Within r2SCAN meta-GGA, Sn(PO<sub>4</sub>)F (space group Pnma) is found to have an average on-site IFC (Sn) of 488 N/m, an average on-site IFC (P) of 1023 N/m, an average on-site IFC (O) of 372 N/m and an average on-site IFC (F) of 134 N/m. the barium niobium oxide BaNb<sub>2</sub>O<sub>6</sub> (space group Pbam) was studied in r2SCAN meta-GGA, where its average on-site IFC (Ba) equals 91 N/m, its average on-site IFC (Nb) equals 483 N/m and its average on-site IFC (O) equals 204 N/m. Sr<sub>3</sub>Co<sub>2</sub>O<sub>5</sub>Cl<sub>2</sub> (space group Imm2) was studied in r2SCAN+U, where its average on-site IFC (Sr) equals 106 N/m, its average on-site IFC (Co) equals 235 N/m, its average on-site IFC (O) equals 146 N/m and its average on-site IFC (Cl) equals 60 N/m. scheelite ZrGeO<sub>4</sub> was studied in r2SCAN meta-GGA, where its average on-site IFC (Zr) equals 343 N/m, its average on-site IFC (Ge) equals 516 N/m and its average on-site IFC (O) equals 267 N/m. the thulium iron oxide TmFeO<sub>3</sub> (space group Pnma) was studied in r2SCAN+U, where its average on-site IFC (Tm) equals 230 N/m, its average on-site IFC (Fe) equals 261 N/m and its average on-site IFC (O) equals 188 N/m. Within r2SCAN+rVV10, GaSiPS (space group P3m1) is found to have an average on-site IFC (Ga) of 180 N/m, an average on-site IFC (Si) of 233 N/m, an average on-site IFC (P) of 191 N/m and an average on-site IFC (S) of 157 N/m. the barium palladium oxide BaPdO<sub>2</sub> (space group Cmcm) was studied in r2SCAN meta-GGA, where its average on-site IFC (Ba) equals 103 N/m, its average on-site IFC (Pd) equals 325 N/m and its average on-site IFC (O) equals 166 N/m. Within r2SCAN meta-GGA, FeOSe (space group P21/c) is found to have an average on-site IFC (Fe) of 95 N/m, an average on-site IFC (O) of 97 N/m and an average on-site IFC (Se) of 134 N/m. Within r2SCAN+rVV10, Hg<sub>2</sub>SnSiAs<sub>4</sub> (space group I-4) is found to have an average on-site IFC (Hg) of 74 N/m, an average on-site IFC (Sn) of 161 N/m, an average on-site IFC (Si) of 190 N/m and an average on-site IFC (As) of 154 N/m. příbramite (CuSbSe2) (space group Pnma) was studied in r2SCAN+rVV10, where its average on-site IFC (Cu) equals 68 N/m, its average on-site IFC (Sb) equals 99 N/m and its average on-site IFC (Se) equals 113 N/m. Within r2SCAN meta-GGA, Mg3CrN4 (space group Pmn21) is found to have an average on-site IFC (Mg) of 167 N/m, an average on-site IFC (Cr) of 713 N/m and an average on-site IFC (N) of 280 N/m. the barium magnesium gallium arsenide Ba<sub>2</sub>MgGa<sub>2</sub>As<sub>4</sub> (space group C2/m) was studied in r2SCAN+rVV10, where its average on-site IFC (Ba) equals 57 N/m, its average on-site IFC (Mg) equals 52 N/m, its average on-site IFC (Ga) equals 117 N/m and its average on-site IFC (As) equals 102 N/m.